Calculated properties

With EAM (force field), we obtain for MgCu₂ (Fd-3m) (at 10 GPa) a lowest optical phonon at the zone centre (negative if imaginary) of 102.3 cm⁻¹.
With PET-OMat-S (machine-learned potential), we obtain for CaCuGaP₂ (I-4m2) a lowest optical phonon at the zone centre (negative if imaginary) of 92.81 cm⁻¹.
Calculations on PtIr₃Sn₄ (R3) with PET-OMat-S (machine-learned potential) yield a lowest optical phonon at the zone centre (negative if imaginary) of 44.37 cm⁻¹.
Calculations on sellaite (MgF₂) (-1.2% biaxial strain in the (001) plane) with DFT-PBEsol yield a lowest optical phonon at the zone centre (negative if imaginary) of 73.86 cm⁻¹, a mean electronic relative permittivity of 2.046, a long-wavelength refractive index (mean over directions) of 1.430 and a birefringence (extraordinary less ordinary index) of 0.014. As measured, unstrained MgF2 (P42/mnm) has a refractive index of 1.35 (infrared) and a size of the birefringence of 0.012 (single crystal, green light, optically positive). As measured, unstrained MgF2 (rutile, P42/mnm) has an electronic permittivity of 1.9.
Calculations on wurtzite InSb (-1.5% biaxial strain in the (0001) plane) with PET-OMAD-S+D3(BJ) (machine-learned potential) yield a lowest optical phonon at the zone centre (negative if imaginary) of 27.00 cm⁻¹.
With PET-MAD-S 1.6 (machine-learned potential), we obtain for PbGe₇ (Pmm2) a lowest optical phonon at the zone centre (negative if imaginary) of 44.14 cm⁻¹.
Calculations on Zn₆SSe₅ (Cm) with PET-OMAD-S+D3(BJ) (machine-learned potential) yield a lowest optical phonon at the zone centre (negative if imaginary) of 45.58 cm⁻¹.
Calculations on KAlHf₂O₆ (Fm-3m) with DFT-PBE yield a lowest optical phonon at the zone centre (negative if imaginary) of -312.7 cm⁻¹.